Simulation summary

amorphous In-Ga-Zn-O (In:Ga:Zn = 1:4:1), In atom (bonded to 5 O; 3.82 Å from the defect) at an O vacancy (charge +2; the missing O was bonded to 3 Ga; nearest metals Ga at 1.7 Å, Ga at 2.3 Å, Ga at 2.3 Å, Ga at 3.4 Å and Ga at 3.6 Å) by r²SCAN (remark: such values missed their lab check, which had only other elements; a learned potential made the glass) => C_Q (e²qQ/h) of ¹¹⁵In -349 MHz, electric-field-gradient (EFG) asymmetry η 0.75